Computed values

ordered Si₀.₅Ge₀.₅ (Imm2), (001) biaxial strain, ε = -0.8%
functional: Tersoff (force field)
lowest zone-centre optic mode frequency (negative when imaginary): 183.6 cm^-1

K₂BiIO₆ (Fm-3m)
functional: r2SCAN
remark: doubtful: two programs disagree under PBEsol
theoretical minimum direct band gap: 2.174 eV

TiV₂SiC₄ (P3m1), constrained to the TiMo₂SiC₄ lattice
functional: r2SCAN
lowest zone-centre optic mode frequency (negative when imaginary): 127.8 cm^-1

MgPdNiIn (F-43m)
functional: SevenNet-l3i5 (machine-learned potential)
GH: 17.90 GPa
E_Hill: 51.03 GPa
elastic constant C11: 118.5 GPa
elastic constant C12: 112.1 GPa
elastic constant C44: 45.54 GPa
polycrystalline Poisson's ratio ν (Hill average): 0.426